[DFT-HSE06] TiGaCl6, 2D form: ionization potential (IP) = 6.93 eV
[PBE0@PBE] Ga3As2P [I-4m2], (100) surface, 6.0 Å film: calculated band-gap energy = 1.63 eV